First-principles data

Crystal  Case  Method  Remark  G_rel of the product complex (25 °C, reference: infinitely separated reactants) [kJ/mol]
the aqueous cleavage of the Si-N bond of Si(CH2SiH3)(OH)2-NHSiH3 (a cluster model of SiCN) by HO2⁻ (keeping its O-O bond)  3 further explicit waters, etchant at 1 mol/L, associative path  ωB97M-V/C-PCM//B3LYP-D4  this method missed its lab check  -20.5